HSE06 hybrid DFT predicts that hexagonal Ru₉Ir [P6̄m2, #187] has a G_VRH of 228.0 GPa, a Hill Young's modulus E_H of 567.7 GPa, an elastic stiffness c11 of 676.2 GPa, an elastic stiffness c12 of 221.8 GPa, an elastic stiffness c13 of 196.1 GPa and an elastic stiffness c33 of 764.0 GPa.

HSE12 predicts that the (101̄0) surface of hexagonal Sc₃Ga₄Ge₂ [P6̄2m, #189] (5.9 Å thick) (remark: doubtful: it includes the strain energy of another functional's geometry) has a specific surface energy of 0.92 J m⁻².